Simulation summary

| Crystal | Symmetry | Case | Method | Energy difference ΔE with respect to the unstrained lattice [meV/atom] | Applied uniaxial stress (σ > 0 for tension) [GPa] |
|---|---|---|---|---|---|
| Cd<sub>2</sub>MgSe<sub>3</sub> | P3m1, no. 156 | uniaxial ε_[1-100] = +4.5%, ε<sub>⊥</sub> = 0 | PET-OMAD-S (machine-learned potential) | 12.11 | 3.111 |